Calculated properties

## AsFNi (P2_1)
r2SCAN results
maximum local spin magnetic moment μ_spin within a sphere: 1.15 μB